Simulation summary

Calculations on SrCa2WN4 (Pbca) with r²SCAN yield a density of states effective mass for electrons of 2.3 m₀, an effective density of states at the conduction band edge at 300 K of 8.5e+19 cm⁻³, a CB1–CB2 separation of 0.00 eV, a valence-band hole effective mass of 6.4 m₀, a DOS effective mass m*_DOS (holes) of 11 m₀ and an effective DOS N_v (T = 300 K) of 8.6e+20 cm⁻³. Calculations on Gd2Pd2O5 (gadolinium palladium oxide) (P4_2/m) with r²SCAN yield a density of states effective mass for electrons of 1.6 m₀, an effective density of states at the conduction band edge at 300 K of 4.9e+19 cm⁻³, an energy distance to the next-lowest conduction band with the same spin orientation of 0.97 eV, a valence-band hole effective mass of 3.8 m₀, a DOS effective mass m*_DOS (holes) of 5.1 m₀ and an effective DOS N_v (T = 300 K) of 2.9e+20 cm⁻³.